Simulation summary

Rb₂CdF₂I₂ [I4/mmm], under biaxial strain of -1% in the (001) plane | SevenNet-0+D3(BJ) (machine-learned potential) | energy difference ΔE with respect to the unstrained lattice 1.080 meV per atom | mean in-plane stress (negative in compression) -0.621 GPa
Ag2CuSbS4 [I-4] | HSE12 | theoretical minimum direct band gap 1.563 eV | directionally averaged hole effective mass (harmonic mean) 0.476 m₀